A full inhibitor layer of (dimethylamino)dimethyl(octyl)silane (bound by SiMe2(nOct)(NMe2) → SiC12H28N* + ½ H2) on bare TiN(100) (1.78 nm² cell, 1.1 molecules per nm²) was studied in r²SCAN+rVV10 (remark: this layer may not form), where its mean interatomic distance of the C-Ti bonds to the surface equals 2.25 Å, its mean interatomic distance of the N-Ti bonds to the surface equals 2.41 Å, its mean q_B of the largest adsorbed fragment of each molecule equals -0.64 e and its shift in the slab cell's dipole moment on inhibitor coverage, relative to the uninhibited surface (positive end towards vacuum counted as positive) equals 0.29 e Å.